Computed values

According to r2SCAN, Mn6Ga29 (P-1, No. 2) has a volume of 16.6 Å³/atom.
According to r2SCAN, MoZn3 (I4/mmm) has a volume of 14.3 Å³/atom.